Computed values

- Si0.5Ge0.5(100)-(2×1), with one Cl on each dimer atom, etch step H(g) → H (on its neighbour Si), with the surface's Si-Si parted (the first reaction of H• near the Si-Si back bond of (*GeCl)(*Si)2SiCl), near the site: one Si atom starts bonded to Si at 2.36, Si at 2.36, Si at 2.39, Ge at 2.41 Å, 1.22 nm² cell: r2SCAN+rVV10 (remark: one random arrangement of the alloy; the saddle may be that of another motion) r(Si-H) at the TS, bond formed 4.27 angstrom, lower bound on the imaginary frequency of the transition state 178 cm^-1